First-principles data

compound & symmetry & theory & remark & E − E(I4mm) [meV/atom] \\
\hline
Pb2ZrTiO6 & R3m & r2SCAN & doubtful: it includes the strain energy of another functional's geometry & -0.58 \\